Simulation summary

Formula & Symmetry & Case & Functional & Remark & Lowest zone-center optical phonon frequency (negative if imaginary) [cm⁻¹] \\
\hline
ordered Zr0.5Hf0.5Ru & P4/mmm, #123 & - & HSE & - & 102.8 \\
AuCN & R3m & - & PET-MAD-S 1.6+D3(BJ) (machine-learned potential) & - & 231.7 \\
ordered Zr0.5Ti1.5N & Amm2, #38 & - & r²SCAN & - & 71.54 \\
NiCu2 & I4/mmm, #139 & -2.4% [110] uniaxial strain, lateral dimensions fixed & GGA-PBEsol & - & 164.3 \\
NbNi & P4/mmm, #123 & - & AM05 & - & 189.0 \\
TaMo5 & Cmmm, #65 & +2% biaxial strain parallel to (001) & HSE & - & 153.4 \\
MgV2F6 & C2/m, #12 & - & r²SCAN+D3(BJ) & not the ground state & 82.70 \\
K2SnMg2Te4 & C2/m, #12 & in the unit cell of Tl2SnMg2Te4 & GGA-PBEsol & - & 38.93 \\